Calculated properties

[HSE06] VNi5 (space group F-43m, cubic): density of states N(E) averaged over approximately EF ± 0.2 eV = 0.500 states/eV per atom, modulus of rigidity (Hill average) = 103.8 GPa, VRH Young's modulus = 269.9 GPa, elastic constant C11 = 344.9 GPa, elastic constant C12 = 164.4 GPa, elastic constant C44 = 114.0 GPa
[PBEsol] Ba2SrNa (space group Pmmm, orthorhombic): density of states N(E) averaged over approximately EF ± 0.2 eV = 1.137 states/eV per atom, avg. Fermi velocity vF = 2.905 10⁵ m/s, modulus of rigidity (Hill average) = 5.24 GPa, VRH Young's modulus = 13.12 GPa, direction-averaged ωp = 2.576 eV, directionally averaged resistivity–mean free path product = 28.42 10⁻¹⁶ Ω m²